Computed values

Calculations on an F atom (bonded to 3 Ti of the surface; one of 2 alike) of reacted hexafluoroacetylacetone (enol) (split into C5HF4O2 (on Ti), 2 × F (on Ti) and H (on Ti)) on pristine titanium (0001) substrate (adsorbate coverage of 0.84 per nm²) with r2SCAN on r2SCAN+rVV10 geometries (remark: other products may be lower) yield a Bader effective charge of fluorine in the ground state of -0.81 e, a Bader charge on core-ionised F, counting the hole's positive charge of -0.10 e and a gain in QTAIM electron population of the adsorbate due to the core hole (exaggerates the charge transfer) of 0.34. Calculations on B diffusion along the Σ13 (31-40)[0001] symmetric tilt grain boundary in hcp Ru with DFT (r2SCAN) (remark: this method missed its lab check) yield a segregation energy relative to the most stable site in bulk Ru (negative = favourable) of -1.81 eV. Calculations on HfO$_{2}$:(Sc,W) in the polar Pca2₁ phase, on 12.5% and 6.25% of cation sites respectively (zero stress, single Hf$_{26}$Sc$_{4}$W$_{2}$O$_{64}$ SQS, homogeneous polarization switching via Pbcm, O ions crossing the cation planes) with HSE06 on r2SCAN+rVV10 geometries (remark: not checked against measurements) yield a transition-state energy for polarization switching, relative to the initial polar state of 202.5 meV per formula unit. With HSE06-D3//r2SCAN+rVV10, we obtain for HNMe2 adsorbed on α-cristobalite SiO2(101) with 4.9 Cl per nm² (coverage 0.61 × 10¹⁴ cm⁻², molecular state) (remark: not checked against measurements) an electronic adsorption energy ΔE$_{ads}$, exothermic negative of -0.34 eV. Calculations on substitutional F at the O site in low-density amorphous InGaZnO$_{4}$ (ρ = 4.75 g/cm³) (former O site (originally 3 × Zn at 1.95/2.00/2.05 Å, 1 × In at 2.06 Å), E$_{F}$ at CB edge, vs. 1/2 F$_{2}$ and 1/2 O$_{2}$) with HISS (remark: a learned potential made the glass; not checked against measurements; one site in one model) yield a defect formation energy E^f[X^q] for q = +1 of -0.82 eV. Calculations on V_Ga–2H near the a-Al$_{2}$O$_{3}$/a-InGaZnO$_{4}$ interface (2.2 Å into the a-InGaZnO$_{4}$ from interface 1) with DFT (r2SCAN) (remark: one site in one model; includes a wider rearrangement of the stack; the passivant doesn't stay bonded at the defect; an unsure charge correction; not checked against measurements) yield a H binding energy, positive when bound, referenced to 2 separate H_i 4.7 Å into a-InGaZnO$_{4}$, E$_{F}$ at the VBM of a-InGaZnO$_{4}$ of -0.65 eV. Calculations on an isolated W adatom on Mo(110) with 25% Sb in the top layer with r2SCAN+rVV10 (remark: this method missed its lab check on metal adatoms; a lower site may have been missed; the adatom is metastable, as it's lower once it enters or rearranges the surface; the adatom is partly embedded, or the surface buckles under it; the added element's arrangement is assumed) yield an atomic adsorption energy with respect to the isolated atom (negative means binding) of -5.246 eV. With DFT (r2SCAN), we obtain for vacancy-assisted Ni migration in cubic tungsten (No. 223) (substitutional on the W site, paired with V_W) (remark: this method missed its lab check on differences between solutes) an E$_{a}$ for diffusion, equilibrium c$_{v}$ of 6.68 eV and a Q at fixed vacancy concentration of 2.91 eV. With DFT (r2SCAN), we obtain for an O atom (bonded to 3 Ga; 2.76 Å from the defect) at an O vacancy holding one H (charge +1; as H on metal; the missing O was bonded to 3 Ga; nearest metals Ga at 1.7 Å, Ga at 2.1 Å, Ga at 2.3 Å, Ga at 3.3 Å and Ga at 3.3 Å) in Ga$_{2}$O$_{3}$ (amorphous) (remark: such values missed their lab check; a learned potential made the glass) a ¹⁷O quadrupole coupling C_Q (eQV_zz/h) of 5.44 MHz and a quadrupolar asymmetry of 0.27. Calculations on the band of the N-H stretch of hydrogen-bonded NH bonded to two Si (one mode per cell) at the reacting site after the step N-H* + SiMe3(NMe2) → N-SiMe3* + HNMe2 on (10$\bar{1}$0)-oriented β-Si$_{3}$N$_{4}$ with 4.5 NH$_{2}$ and 4.5 NH surface species per nm² (slab model with a cell area of 1.3 nm²) with rev-vdW-DF2 (remark: the product may have lower forms) yield a mean length of the bonds involved in the stretch of 1.035 angstrom. With r2SCAN+rVV10//rev-vdW-DF2, we obtain for Ta(CH$_{3}$)(NH$_{2}$)Cl$_{2}$* dissociation into Ta(CH$_{3}$)Cl$_{2}$* + NH$_{2}$* on the nitrogen-terminated (10$\bar{1}$1) surface of ε-TaN (remark: this method puts whole depositions too far uphill) a ΔE$_{rxn}$ (species adsorbed separately) of -0.57 eV. With DD-PBE0 on HSE06 geometries, we obtain for a Cu$_\text{i}$-Lu$_\text{Hf}$ pair in monoclinic hafnium oxide (charge -1, spin 1/2, about C1 symmetry, nucleus: Hf with 7 O at 2.03 to 2.28 Å, 4.31 Å from the atom with the most spin) (remark: this charge is never the stable one) a Voronoi spin population of the atom of 0.018 electrons. Calculations on an O atom (bonded to 1 Ga and 3 Zn; 3.97 Å from the defect) at interstitial H (charge +1; as a hydroxyl; nearest metals Zn at 2.3 Å, Zn at 2.5 Å, Ga at 2.6 Å, Zn at 2.8 Å and Ga at 2.9 Å) in amorphous gallium-zinc oxide (1:2 Ga:Zn) with HSE06 on r2SCAN geometries (remark: such values missed their lab check; a learned potential made the glass; includes a lasting rearrangement of the glass) yield a ¹⁷O quadrupole coupling C_Q (eQV_zz/h) of -3.16 MHz. Calculations on the W$_\text{C}$ defect in cubic carbon (No. 227) (charge 0, spin 1, about Td symmetry, nucleus: C with 4 C at 1.52 to 1.55 Å, 3.94 Å from the atom with the most spin, mean of 12 alike) with r2SCAN on HSE06 geometries (remark: in a test radical the isotropic part was over 25% off the all-electron value) yield an isotropic HFCC for ¹³C of 1.73 MHz and an anisotropic ¹³C HFC A$_{aniso}$ (A∥ = A$_{iso}$ + 2A_aniso) of 0.48 MHz. With LC-ωPBE-D3(BJ)/SMD//B3LYP-D4, we obtain for Ge–Si bond cleavage in Ge(SiH$_{3}$)$_{3}$-SiH$_{3}$ (a cluster model of SiGe) by aqueous F⁻ in the presence of NH$_{4}$⁺ (extra explicit H2O: 3, etchant: 1 mol/L, preassociated, pathway: direct, no adduct) (remark: this method missed its lab check) a ΔG$_{RC}$ relative to isolated reactants (T = 25 °C) of 27.7 kJ mol⁻¹, a Gibbs energy of the first transition state relative to the separated reactants (Ge-F forms, Ge-O forms and Ge-Si breaks, 25 °C) of 210.7 kJ/mol, a Gibbs free energy of the intermediate (bond cleaved, new group on the central atom) relative to the separated reactants at 25 °C of 203.0 kJ mol⁻¹, a Gibbs free energy of the second transition state (H transfer) relative to the separated reactants at 25 °C of 207.5 kJ mol⁻¹ and a relative free energy of the product complex (PC) at 25 °C, with the sum of the isolated reactants set to zero of 82.0 kJ mol⁻¹. Calculations on the gas-phase protolysis Ni(CH2CHCH2)Cp + CH3CH(CH3)OH → Ni(CH3CH(CH3)O)Cp + CH3CHCH2 with ωB97M-V//ωB97X-D3(BJ) (remark: this method missed its lab check on transition metals' reaction enthalpies) yield a Δ$_{r}$H(298 K) of 7.8 kJ mol⁻¹, a Gibbs free energy of reaction at 100 °C and 1 bar of 1.1 kJ mol⁻¹, a Gibbs free energy of reaction at 200 °C and 1 bar of 0.1 kJ mol⁻¹, a Gibbs free energy of reaction at 300 °C and 1 bar of -0.7 kJ mol⁻¹ and a Gibbs free energy of reaction at 400 °C and 1 bar of -1.3 kJ mol⁻¹. Calculations on an O atom (neighbours Ga at 1.83 Å (which has 4 O), In at 2.12 Å (5 O), In at 2.17 Å (5 O); 2.51 Å from the defect) at an O vacancy holding one H (charge +1; as H on metal; the missing O was bonded to 2 In and 1 Ga; nearest metals Ga at 1.7 Å, In at 2.1 Å, In at 2.3 Å, Ga at 3.4 Å and Ga at 3.5 Å) in amorphous indium-gallium oxide (1:2 In:Ga) with r2SCAN ΔSCF (remark: not checked against measurements; a learned potential made the glass; without the cell's charged background, about 0.2 eV higher per unit of positive charge) yield an O 1s core-level shift (CLS) from the mean O binding energy in the pristine film of 0.01 eV. With optB88-vdW on rev-vdW-DF2 geometries, we obtain for an ordered monolayer of the thiol C12H10S (R-SH → RS* + ½ H2, R = biphenyl-4-yl) on pristine (111) facet of Rh (remark: not checked against measurements; a small difference, which magnifies errors) a reaction energy ΔE$_{r}$ per molecule inserted into the monolayer (from 3.22 to 4.02 molecules/nm², negative if downhill) of -2.5 eV and a reaction energy ΔE$_{r}$ per molecule inserted into the monolayer (from 4.02 to 4.60 molecules/nm², negative if downhill) of -1.0 eV. Calculations on a single V atom adsorbed on the Cl-passivated Si(100)-2×1 surface with one Cl per dimer atom with r2SCAN+rVV10 (remark: this method missed its lab check on metal adatoms; a lower site may have been missed; the adatom is metastable, as it's lower once it enters or rearranges the surface; may depend on the cell and k-mesh) yield an atomic adsorption energy with respect to the isolated atom (negative means binding) of -3.320 eV. With DFT-PBEsol, we obtain for vacancy-assisted diffusion of substitutional Ca on Sc sites in C-type scandium oxide (path: the lowest for long-range travel, charge -4) (remark: the pair may not be bound; a rival form or path lies close; not checked against measurements) a ΔP$_{min}$, lowest principal value of the transition-state elastic dipole tensor less the orientational average of the ground-state one (P > 0 for expansion) of -7.3 eV, a middle principal value of the elastic dipole difference between the transition state and the orientational average of the ground state, positive for expansion of 3.6 eV and a largest principal value of the saddle-point elastic dipole tensor relative to the orientationally averaged ground-state dipole tensor (positive for lattice expansion) of 6.2 eV. With PBEsol on rescaled r2SCAN geometries, we obtain for Br$_\text{i}$ diffusion in cubic trinickel aluminide (No. 221) (via a kick-out step in which Br replaces a lattice Ni atom) (remark: not checked against measurements; run without spin, though r2SCAN would give the crystal moments; the small cell strains the interstitial, raising its energy; the small cell strains the saddle, raising its energy) an E$_{m}$ (3D diffusion, without ZPE) of 0.96 eV and a 3D diffusion barrier with r2SCAN zero-point correction of 0.94 eV. With DFT (r2SCAN), we obtain for an O atom (bonded to 4 Zn; 3.57 Å from the defect) at an O vacancy (charge +2; the missing O was bonded to 1 In and 2 Zn; nearest metals In at 2.1 Å, Zn at 2.3 Å, Zn at 2.4 Å, Zn at 3.1 Å and Zn at 3.1 Å) in amorphous indium-zinc oxide (1:5 In:Zn) (remark: such values missed their lab check; a learned potential made the glass) a ¹⁷O quadrupole coupling C_Q (eQV_zz/h) of -2.49 MHz and a quadrupolar asymmetry of 0.48. With ωB97X-D3(BJ), we obtain for the transition state of the gas-phase reaction Ru(cyclo[CHCHCHCHN])(EtCp) + Si(OH)3(Si(OH)3) → Ru(cyclo[CHCHCHCHN])(Si(OH)3) + Si(OH)3(cyclo[C(CH2CH3)CHCHCHCH]) (singlet path, step 2 of 2; second reactant: a molecular model of an oxygen vacancy, which is an Si-Si bond; surface modeled: silica) a magnitude of ν$_{imag}$ of 72 cm^-1, an internuclear distance R(Ru–Si) of the additional bond between the two reactant fragments of 2.95 angstrom, a Mayer bond index of the additional Ru–Si bond joining the two reactants of 0.14 and a sum of Hirshfeld charges on the atoms of the first reactant of 0.16 e. With binary-encounter-Bethe (BEB) theory on G0W0 levels//ωB97X-D3(BJ), we obtain for gaseous LaH(vinyl)2 (name: hydridodivinyllanthanum) (remark: not checked against measurements) a Maxwell-averaged electron ionisation rate coefficient ⟨σv⟩ at T$_{e}$ = 2 eV of 1.2e-15 m³/s, a Maxwell-averaged electron ionisation rate coefficient ⟨σv⟩ at T$_{e}$ = 3 eV of 7.5e-15 m³/s, a Maxwell-averaged electron ionisation rate coefficient ⟨σv⟩ at T$_{e}$ = 5 eV of 3.7e-14 m³/s and a Maxwell-averaged electron ionisation rate coefficient ⟨σv⟩ at T$_{e}$ = 10 eV of 1.6e-13 m³/s. Calculations on substitutional Cr on the Ga site at the As-core undissociated 60° dislocation in cubic gallium arsenide (No. 216) (Burgers vector 1/2⟨110⟩, line along ⟨110⟩, glide plane (111), core structure: glide set, with a 5/7 ring and a single period, one defect per 16.0 Å of line) with HSE06 on r2SCAN geometries (remark: the same calculation in r2SCAN missed its lab check in Si) yield a defect–dislocation interaction energy at E$_{F}$ = E$_{g}$/2 above the VBM, attraction counted as positive, charge 0 at the core and -1 in bulk of 0.90 eV, a segregation energy to the dislocation for charge state 0, sign chosen so that positive means attraction of 0.97 eV and a segregation energy to the dislocation for charge state -1, sign chosen so that positive means attraction of 0.78 eV. With PBEsol on HSE06 geometries, we obtain for a V$_\text{O}$-Ge$_\text{Y}$ pair in cubic yttrium oxide (No. 206) (charge -2, spin 1/2, on the Y site with 6 O at a mean 2.28 Å, about C1 symmetry, nucleus: O with 4 Y at 2.19 to 2.32 Å, 3.43 Å from the atom with the most spin) a ¹⁷O hyperfine coupling (A$_{xx}$ + A$_{yy}$ + A$_{zz}$)/3 of -9.07 MHz, an anisotropic ¹⁷O hyperfine coupling constant b (A∥ = a + 2b) of -2.34 MHz, an electric quadrupole interaction constant eQV_zz/h of O-17 of -0.84 MHz and a Voronoi spin population of the atom of 0.033 electrons. Calculations on a HfS$_{2}$ monolayer on a polar CuInP$_{2}$Se$_{6}$ monolayer (polar layer strained to fit √3×√3 on 1×1 cells rotated by 30°, upon reversing its dipole from pointing away from HfS$_{2}$ to pointing toward it) with HSE06 on r2SCAN+rVV10 geometries (remark: not checked against measurements) yield a shift of the HfS$_{2}$ valence band maximum relative to that of the polar layer of -0.325 eV, a change in conduction band offset (HfS$_{2}$ CBM minus polar-layer CBM) of -0.337 eV and an average ESP shift at HfS$_{2}$ sites relative to polar-layer sites of 0.335 V. With hybrid DFT (HSE06), we obtain for interstitial H in amorphous In-Ti oxide (In:Ti = 5:1) (155-atom sample no. 4) (remark: a learned potential made the glass; the activation energy is too high, to judge by measurements on In-Ga-Zn oxides) a long-range diffusion barrier relative to the most stable site, q = +1 of 1.10 eV. Calculations on an O atom (bonded to 2 Ga and 1 Zn; 2.76 Å from the defect) at an O vacancy (charge 0; the missing O was bonded to 3 Ga; nearest metals Ga at 1.5 Å, Ga at 1.6 Å, Ga at 2.2 Å, Ga at 3.1 Å and Zn at 3.5 Å) in amorphous gallium-zinc oxide (5:1 Ga:Zn) with DFT (r2SCAN) (remark: not checked against measurements; a learned potential made the glass; with the core hole its sign may differ) yield an initial-state O 1s core-level shift (CLS) from the mean O binding energy in the defect-free film of -0.05 eV and a defect-induced initial-state shift in the O 1s binding energy of the same atom of 0.05 eV. With r2SCAN ΔSCF on r2SCAN+rVV10 geometries, we obtain for a Br atom (bonded to 2 Zn of the surface) of reacted HBr (split into Br (on Zn) and H (on O)) on clean (10$\bar{1}$0) surface of wurtzite ZnO (adsorbate coverage of 0.75 per nm²) (remark: not checked against measurements; other products may be lower) a Br 3d5/2 BE shift (reference: Br attached to H in HBr vapor) of -3.21 eV, an initial-state component of the Br 3d5/2 binding energy shift with respect to Br bound to H in gaseous HBr of -0.74 eV and an electronic relaxation part of the bromine 3d5/2 XPS shift, referenced to Br attached to H in HBr vapour of -2.47 eV. With BEEF-vdW on rev-vdW-DF2 geometries, we obtain for an ordered monolayer of the phosphonic acid C10H6F17O3P (R-PO(OH)2 → RPO3H* + ½ H2, R = 1H,1H,2H,2H-perfluorodecyl) on bare Ni(111) (3.21 molecules per nm², 1 per cell) (remark: not checked against measurements) a reaction energy per molecule relative to the uncoated surface and gas-phase molecules (negative = favorable) of -1.87 eV and a WF of the uncoated surface of 5.28 eV. Calculations on a freestanding (100) film of cubic-phase CeO$_{2}$ (fluorite, space group Fm-3m) with a thickness of 6 cation layers (relaxed in-plane lattice parameters, as-cut surface areas, clean surfaces) with r2SCAN+rVV10 (remark: not checked against measurements; the k-mesh can miss a band edge) yield a VBM depth below the mean vacuum level of the two faces of 7.46 eV, a mean of the top- and bottom-surface EAs of 5.57 eV and a theoretical E$_{g}$ (counting any surface states) of 1.9 eV.